Simulation summary

| Formula | Case | Functional | Remark | Result |
|---|---|---|---|---|
| m-zirconium oxide | Ge–Si complex (Ge_{Zr}–Si_{Zr}), charge +1, spin 1/2, about C1 symmetry, nucleus: Zr with 7 O at 2.00 to 2.44 Å, 2.12 Å from the atom with the most spin | hybrid DFT (HSE06) | the isotropic part is numerically unsure by about 3 MHz; the isotropic part lacks core polarization | A(⁹¹Zr) principal value (smallest in magnitude) 11.4 MHz; zirconium-91 principal hyperfine coupling (intermediate in magnitude) 12.4 MHz; ⁹¹Zr principal hyperfine coupling constant of largest magnitude 14.2 MHz |
| Zn/Sn co-doped rocksalt GaN with 4.17% Zn and 4.17% Sn on the cation sites | zero external stress, random alloy modelled by one Ga44Zn2Sn2N48 SQS | r2SCAN+rVV10 | - | ECN of N 5.9; average bond length lav of N 2.114 Å |